Computed values

| crystal | case | functional | remark | log10 of the rate constant of the reaction from the adsorbed state in s⁻¹ (250 °C) |
|---|---|---|---|---|
| chlorine-passivated Si$_{0.5}$Ge$_{0.5}$(100)-(2×1) surface with a single Cl on every dimer atom | reaction AsH3 → AsH2* + H*, A = 1.22 nm², P = 10 Pa | transition-state theory on optB88-vdW//r²SCAN+rVV10 | r2SCAN+rVV10 missed its lab check on sticking probabilities; one random arrangement of the alloy; with estimated vibrations | -3.9 |
| Cu (111), bare | reaction AlMe2(OiPr) → AlMe(OiPr)* + Me* (AlMe2(OiPr) = isopropoxodimethylaluminium) at a full inhibitor layer of butanethiol (bound by BuSH → C4H9S* + ½ H2; 6.1 per nm²), less one molecule per cell,, A = 1.48 nm², P = 10 Pa | transition-state theory on optB88-vdW//r²SCAN+rVV10 | not checked against measurements; with estimated vibrations | -2.2 |